{"formula": "tetragonal La2SnO(001) surface", "sg": "P4/nmm, no. 129", "case": "9.2 Å thick film", "xc": "SevenNet-0 (machine-learned potential)", "surface energy [J/m2]": 0.48}
{"formula": "monoclinic Ca4PdIn(001) surface", "sg": "C2/c, no. 15", "case": "8.4 Å thick film", "xc": "SOGGA", "remark": "doubtful: it includes the strain energy of another functional's geometry", "surface energy [J/m2]": 0.76}
{"formula": "orthorhombic Tl2Cu2GeTe4(110) surface", "sg": "Fmm2, no. 42", "case": "12.4 Å thick film", "xc": "DFT (r2SCAN)", "surface energy [J/m2]": 0.17}
{"formula": "orthorhombic Ag5Sn(010) surface", "sg": "Cmmm, no. 65", "case": "18.1 Å thick film", "xc": "hybrid DFT (HSE06)", "remark": "doubtful: it includes the strain energy of another functional's geometry", "surface energy [J/m2]": 0.89}
{"formula": "hcp Sn", "sg": "P63/mmc", "case": "(11-20) surface, 10.1 Å film", "xc": "hybrid DFT (HSE06)", "remark": "doubtful: it includes the strain energy of another functional's geometry", "surface energy [J/m2]": 0.43, "observed": "Sn (I41/amd): mean surface energy = 0.68 J/m² (polycrystal)"}
{"formula": "tetragonal SrCa2Zn2(100) surface", "sg": "I4/mmm, no. 139", "case": "7.4 Å thick film", "xc": "TM", "remark": "doubtful: it includes the strain energy of another functional's geometry", "surface energy [J/m2]": 0.59}
{"formula": "orthorhombic V2AuS4(100) surface", "sg": "Imm2, no. 44", "case": "7.8 Å thick film", "xc": "DFT-PBEsol", "surface energy [J/m2]": 1.17}
{"formula": "orthorhombic CoPt3(110) surface", "sg": "Pmmm, no. 47", "case": "6.6 Å thick film", "xc": "hybrid DFT (HSE06)", "remark": "doubtful: it includes the strain energy of another functional's geometry", "surface energy [J/m2]": 1.57}